Calculated properties

Compound  Space group  Method  Computed bandgap energy [eV]
Hf3TiO8  R-3m  hybrid DFT (HSE06)  3.54
trigonal C1 Lu2 N2 O2  P-3m1  r²SCAN0  6.12